With r2SCAN on HSE06 geometries, we obtain for the point defect N(Al) in wurtzite aluminium nitride (P63mc) (charge +1, spin 1/2, about Cs symmetry, nucleus: Al with 4 N at 1.86 to 2.09 Å, 3.09 Å from the atom with the most spin, mean of 2 alike) (remark: the isotropic part lacks core polarization) an a_iso(²⁷Al) of 3.48 MHz and an axial part b of the aluminum-27 hyperfine interaction (A∥ = A_iso + 2b) of 0.95 MHz. With r2SCAN on HSE06 geometries, we obtain for a Ge(Al)-V(Al) pair in corundum (aluminium oxide) (charge 0, spin 1, about C1 symmetry, nucleus: Al with 6 O at 1.84 to 1.99 Å, 1.87 Å from the atom with the most spin, mean of 2 alike) (remark: the ground state is unsure; the isotropic part lacks core polarization) an a_iso(²⁷Al) of -9.53 MHz and an axial part b of the aluminum-27 hyperfine interaction (A∥ = A_iso + 2b) of 0.53 MHz.